DFT results

We ran HSE06 on a defect pair of a hafnium dopant on an yttrium site and a calcium dopant on an yttrium site in bixbyite Y<sub>2</sub>O<sub>3</sub> and found that its (+/0) level relative to the valence band maximum is 0.40 eV, its (+/0) level's depth below the conduction band minimum is 5.26 eV, its (0/-) level relative to the valence band maximum is 5.40 eV and its (0/-) level's depth below the conduction band minimum is 0.26 eV.